crystal; space group; case; theory; remark; result
cubic iridium; Fm-3m; suspended (110)-oriented film, 1.09 nm in thickness,, 8 atomic layers, with 9.5 N atoms/nm² adsorbed in an ordered layer on the top face; RPBE on rescaled r2SCAN geometries; not checked against measurements; nitrogen adsorption energy ΔE_ads per adatom (referenced to ½ N2, negative if favorable, without zero-point correction) 0.92 eV
clean ruthenium (0001) surface; -; "(1-ethyl-1,4-cyclohexadiene)(ethylbenzene)ruthenium adsorbed on a full inhibitor layer of pyridine (bound by pyridine → pyridine*; 2.5 per nm²), 1.57 nm² cell, gas at 10 Pa"; transition-state theory on optB88-vdW//r2SCAN+rVV10; "not checked against measurements; with estimated vibrations"; log₁₀ of the equilibrium fractional surface coverage of the undissociated molecule at 250 °C, reactions excluded -4.4
cubic scandium trialuminide; Pm-3m; S bound to the Al vacancy, S next to 8 Al and 4 Sc; PBEsol on rescaled r2SCAN geometries; not checked against measurements; "vacancy trapping energy of interstitial sulfur neglecting zero-point energy (positive when trapping is favorable) 3.14 eV; S–vacancy binding energy (relative to interstitial S, positive for attraction, with r2SCAN ZPE correction) 3.15 eV"
gas-phase reaction IrCp(C2H4)(CO) → IrCp(CO) + C2H4; -; -; ωB97M(2)//PBE0-D3(BJ); "not checked against measurements; a ground state's spin is unsure"; BDE at 298 K 271.9 kJ mol⁻¹
(010) 180° DW in polar Pca21-phase Hf0.5Zr0.5O2; -; with the tetragonal pattern kept and the polar layers in register, cations ordered in planes that alternate along c, at +1% biaxial strain across the polar axis; DFT-r2SCAN; not checked against measurements; "domain wall energy 289.6 mJ/m²; barrier for rigid one-step wall motion, O staying in its cation tetrahedron 61.8 mJ/m²; ΔP across the domain wall with O confined to its cation tetrahedron 95.7 μC/cm2"
reduced-density amorphous InGaZnO4 (ρ = 5.24 g cm⁻³); -; "Zn atom (bonded to 4 O; 3.89 Å from the defect) at interstitial H (charge -1; as a hydroxyl; nearest metals Ga at 2.4 Å, Zn at 2.5 Å, Zn at 2.5 Å, In at 2.6 Å and In at 3.1 Å)"; LAK on r2SCAN geometries; "such values missed their lab check; a learned potential made the glass; metals trap two of the electrons, and in HSE06 such forms are almost never as stable as charge +1; includes a lasting rearrangement of the glass"; ⁶⁷Zn quadrupolar coupling constant C_Q 30.0 MHz
O3 adsorbed on OH-terminated amorphous Al2O3 (7.2 OH nm⁻²); -; coverage 0.90 per nm², intact; r2SCAN+rVV10; "one small patch, and a learned potential made the glass; the surface is metastable, as it has a lower form"; "surface deformation energy 0.06 eV; E_def(adsorbate) 0.01 eV; adsorbate-surface interaction energy E_int at the adsorbed geometry -0.70 eV; nonlocal correlation contribution to the adsorption energy (dispersion) -0.21 eV; zero-point energy change upon adsorption (ΔZPE) 0.04 eV; ω_max of the adsorbate (harmonic) 1188 cm⁻¹"
N2H4* decomposition to 2 NH2* on the (110) surface of molybdenum already carrying 2.3 cyclopentadienyl (Cp) groups per square nanometer; -; 1.75 nm² cell; harmonic transition-state theory on optB88-vdW//rev-vdW-DF2; the same calculation in rev-vdW-DF2 missed its lab check on clean surfaces' barriers; "200 °C forward rate constant, log10(k/s⁻¹) 12.2; 300 °C forward rate constant, log10(k/s⁻¹) 12.4; 400 °C forward rate constant, log10(k/s⁻¹) 12.6; common logarithm of the rate constant of the back reaction in s⁻¹ per site, at 300 °C and unit coverages -13.4"